DFT results

Crystal  Symmetry  Functional  Electron mass within layers [m_e]  Electron density of states mass [m_e]  Effective density of conduction states at 300 K [per cm³]  Distance to the next conduction band [eV]  Hole mass [m_e]  Hole mass within layers [m_e]
monoclinic SnGe2Se3  P21/m  r2SCAN+rVV10  0.24  0.20  2.2e+18  0.87  0.22  0.27